First-principles data

According to r²SCAN+U, strontium cobalt ruthenium oxide (Sr₃CoRuO₆) (C2/c) has an average partial charge on strontium by Bader partitioning of 1.59 e, an average partial charge on cobalt by Bader partitioning of 1.29 e, an average partial charge on ruthenium by Bader partitioning of 1.73 e and an average partial charge on oxygen by Bader partitioning of -1.30 e.
At the r²SCAN level, SrAg₂BSe₄ (I222) shows an average partial charge on silver by Bader partitioning of 0.31 e, an average partial charge on strontium by Bader partitioning of 1.54 e, an average partial charge on boron by Bader partitioning of 0.86 e and an average partial charge on selenium by Bader partitioning of -0.76 e.
According to r²SCAN, calcium copper gold germanide (Ca₂CuAu₄Ge₃) (P4̄m2) has an average partial charge on calcium by Bader partitioning of 1.47 e, an average partial charge on copper by Bader partitioning of 0.13 e, an average partial charge on gold by Bader partitioning of -0.87 e and an average partial charge on germanium by Bader partitioning of 0.13 e.
According to r²SCAN, MgNbNi6 (P4/mmm) has an average partial charge on magnesium by Bader partitioning of 1.59 e, an average partial charge on niobium by Bader partitioning of 1.28 e and an average partial charge on nickel by Bader partitioning of -0.48 e.
At the r²SCAN+U level, sodium lithium neptunium oxide (Na₂Li₂NpO₄) (C2/m) shows an average partial charge on sodium by Bader partitioning of 0.87 e, an average partial charge on lithium by Bader partitioning of 0.88 e, an average partial charge on neptunium by Bader partitioning of 2.36 e and an average partial charge on oxygen by Bader partitioning of -1.46 e.
At the r²SCAN level, the Pd-Au-Al compound Pd₃Au₄Al₄ (Immm) shows an average partial charge on palladium by Bader partitioning of -1.09 e, an average partial charge on gold by Bader partitioning of -1.02 e and an average partial charge on aluminum by Bader partitioning of 1.84 e.
At the r²SCAN level, tin tantalum sulfide (SnTa₃S₆) (P6₃/mcm) shows an average partial charge on tin by Bader partitioning of 1.18 e, an average partial charge on tantalum by Bader partitioning of 1.71 e and an average partial charge on sulfur by Bader partitioning of -1.05 e.
At the r²SCAN+rVV10 level, sodium thallium telluride (NaTlTe₂) (P6̄m2) shows an average partial charge on sodium by Bader partitioning of 0.85 e, an average partial charge on thallium by Bader partitioning of 0.44 e and an average partial charge on tellurium by Bader partitioning of -0.64 e.
At the r²SCAN level, the Ca-Rh-Au compound Ca₄RhAu₂ (R3̄m) shows an average partial charge on calcium by Bader partitioning of 1.32 e, an average partial charge on rhodium by Bader partitioning of -1.52 e and an average partial charge on gold by Bader partitioning of -1.87 e.
According to r²SCAN, potassium strontium iridium hydride (KSr₂IrH₈) (P3̄m1) has an average partial charge on potassium by Bader partitioning of 0.78 e, an average partial charge on strontium by Bader partitioning of 1.55 e, an average partial charge on iridium by Bader partitioning of -0.04 e and an average partial charge on hydrogen by Bader partitioning of -0.48 e.
At the r²SCAN level, the Y-Sc-Pd-Bi compound YScPd₂Bi₂ (Pm) shows an average partial charge on yttrium by Bader partitioning of 1.71 e, an average partial charge on scandium by Bader partitioning of 1.61 e, an average partial charge on palladium by Bader partitioning of -1.13 e and an average partial charge on bismuth by Bader partitioning of -0.53 e.
According to r²SCAN, the Ba-Ca-Au compound Ba₅CaAu₃ (P2/m) has an average partial charge on barium by Bader partitioning of 0.97 e, an average partial charge on calcium by Bader partitioning of 1.05 e and an average partial charge on gold by Bader partitioning of -1.96 e.
At the r²SCAN+rVV10 level, Tl₂USe₂S₂ (Immm) shows an average partial charge on thallium by Bader partitioning of 0.59 e, an average partial charge on uranium by Bader partitioning of 2.06 e, an average partial charge on selenium by Bader partitioning of -0.74 e and an average partial charge on sulfur by Bader partitioning of -0.88 e.
According to r²SCAN, K2EuNb5O15 (Pbam) has an average partial charge on potassium by Bader partitioning of 0.88 e, an average partial charge on europium by Bader partitioning of 2.11 e, an average partial charge on niobium by Bader partitioning of 2.91 e and an average partial charge on oxygen by Bader partitioning of -1.23 e.
At the r²SCAN level, hafnium silver carbide (Hf₂AgC) (Cmcm) shows an average partial charge on hafnium by Bader partitioning of 1.64 e, an average partial charge on silver by Bader partitioning of -1.01 e and an average partial charge on carbon by Bader partitioning of -2.26 e.
At the r²SCAN level, the Ba-Ir-Pd-In compound BaIrPdIn₂ (P4/nmm) shows an average partial charge on barium by Bader partitioning of 1.30 e, an average partial charge on iridium by Bader partitioning of -1.37 e, an average partial charge on palladium by Bader partitioning of -0.75 e and an average partial charge on indium by Bader partitioning of 0.41 e.
According to r²SCAN, the La-Cu-Au compound La₂CuAu₃ (Fmmm) has an average partial charge on lanthanum by Bader partitioning of 1.63 e, an average partial charge on copper by Bader partitioning of -0.26 e and an average partial charge on gold by Bader partitioning of -1.00 e.
At the r²SCAN level, Cs2H2SiP4O14 (P-1) shows an average partial charge on cesium by Bader partitioning of 0.93 e, an average partial charge on hydrogen by Bader partitioning of 0.69 e, an average partial charge on silicon by Bader partitioning of 3.38 e, an average partial charge on phosphorus by Bader partitioning of 3.88 e and an average partial charge on oxygen by Bader partitioning of -1.58 e.
According to r²SCAN, BaLaPt2 (P4/mmm) has an average partial charge on barium by Bader partitioning of 1.23 e, an average partial charge on lanthanum by Bader partitioning of 1.54 e and an average partial charge on platinum by Bader partitioning of -1.38 e.
At the r²SCAN level, BaSbF6 (C2/m) shows an average partial charge on barium by Bader partitioning of 1.78 e, an average partial charge on antimony by Bader partitioning of 2.82 e and an average partial charge on fluorine by Bader partitioning of -0.77 e.
According to r²SCAN, SrPd2SiAs (I4mm) has an average partial charge on strontium by Bader partitioning of 1.40 e, an average partial charge on palladium by Bader partitioning of -0.53 e, an average partial charge on silicon by Bader partitioning of 0.39 e and an average partial charge on arsenic by Bader partitioning of -0.75 e.
At the r²SCAN+rVV10 level, beta-Hg(IO₃)₂ shows an average partial charge on mercury by Bader partitioning of 1.22 e, an average partial charge on iodine by Bader partitioning of 2.71 e and an average partial charge on oxygen by Bader partitioning of -1.11 e.
At the r²SCAN+U level, EuCu(SeO3)2 (C2/c) shows an average partial charge on europium by Bader partitioning of 1.98 e, an average partial charge on copper by Bader partitioning of 0.97 e, an average partial charge on selenium by Bader partitioning of 2.03 e and an average partial charge on oxygen by Bader partitioning of -1.17 e.
At the r²SCAN level, iron rhodium phosphide (FeRhP₆) (C2/m) shows an average partial charge on iron by Bader partitioning of 0.44 e, an average partial charge on rhodium by Bader partitioning of -0.02 e and an average partial charge on phosphorus by Bader partitioning of -0.07 e.
According to r²SCAN, the Cu-Au-Ga compound Cu₈Au₂Ga (P1̄) has an average partial charge on copper by Bader partitioning of 0.11 e, an average partial charge on gold by Bader partitioning of -0.63 e and an average partial charge on gallium by Bader partitioning of 0.35 e.
At the r²SCAN+rVV10 level, BeSe (P-3m1) shows an average partial charge on beryllium by Bader partitioning of 1.64 e and an average partial charge on selenium by Bader partitioning of -1.64 e.
At the r²SCAN+rVV10 level, La₈Ge₃AsTe₄ (R3̄m) shows an average partial charge on lanthanum by Bader partitioning of 1.58 e, an average partial charge on germanium by Bader partitioning of -1.88 e, an average partial charge on arsenic by Bader partitioning of -1.75 e and an average partial charge on tellurium by Bader partitioning of -1.32 e.
According to r²SCAN, RhPtZn4Si2 (P-6m2) has an average partial charge on rhodium by Bader partitioning of -1.33 e, an average partial charge on platinum by Bader partitioning of -1.98 e, an average partial charge on zinc by Bader partitioning of 0.45 e and an average partial charge on silicon by Bader partitioning of 0.76 e.
According to r²SCAN, the Sr-Cu-Zn compound Sr₂Cu₅Zn₅ (Pmmm) has an average partial charge on strontium by Bader partitioning of 1.32 e, an average partial charge on copper by Bader partitioning of -0.36 e and an average partial charge on zinc by Bader partitioning of -0.17 e.
At the r²SCAN level, CsLiSO₃·2H₂O (Cm) shows an average partial charge on cesium by Bader partitioning of 0.90 e, an average partial charge on lithium by Bader partitioning of 0.90 e, an average partial charge on hydrogen by Bader partitioning of 0.63 e, an average partial charge on sulfur by Bader partitioning of 2.59 e and an average partial charge on oxygen by Bader partitioning of -1.38 e.
At the r²SCAN+rVV10 level, KNaCa2Bi2 (P4mm) shows an average partial charge on potassium by Bader partitioning of 0.75 e, an average partial charge on sodium by Bader partitioning of 0.83 e, an average partial charge on calcium by Bader partitioning of 1.34 e and an average partial charge on bismuth by Bader partitioning of -2.13 e.
According to r²SCAN+U, FeNbO4 (C2/m) has an average partial charge on iron by Bader partitioning of 1.97 e, an average partial charge on niobium by Bader partitioning of 2.85 e and an average partial charge on oxygen by Bader partitioning of -1.21 e.